DFT results

Task: estimate the r²SCAN result for Ga7Pb2 (space group P-31m).
Answer: volume 21.7 Å³ per atom

Q: What does r²SCAN give for monoclinic Ag2HgSiSeS3 (space group #8) (gap: HSE06, wavelength: 589, thickness: 500)?
A: The theoretical Kane energy of the transition across the least direct gap is 1.02 eV.

Q: What does r2SCAN+rVV10 give for trigonal ordered MoSe0.5S1.5 (space group #156)?
A: The volume is 18.7 Å³ per atom.

Task: estimate the r2SCAN+rVV10 result for orthorhombic Ba6NiAg2 intermetallic (space group #38).
Answer: density 5.26 g/cm³, energy above competing phases 95 meV/atom, cohesive energy 2.75 eV/atom and states at Fermi level 0.83 per eV per atom